Computed values

ZnO (zinc monoxide), Hg incorporated on the Zn sublattice (Hg_Zn), charge 0, atom: Zn with 4 O at 1.97 to 1.99 Å, 5.2 Å from the defect by r2SCAN => ground-state Bader charge of Zn 1.27 e, Bader charge difference Δq of Zn (defective minus pristine crystal) 0.00 e
bare amorphous InGaZnO4, surface Zn atom (bonded to 3 O, and to O of the adsorbate; 1.7 Å below the adsorbate-free surface's top heavy atom) beside intact adsorbed HCOOH, coverage 0.86 per nm² by r2SCAN on r2SCAN+rVV10 geometries (remark: one small patch, and a learned potential made the glass; at best metastable, as a reacted form is lower) => ground-state Bader charge of Zn 1.30 e, final-state partial charge on Zn from Bader analysis, including the charge of the core hole 1.90 e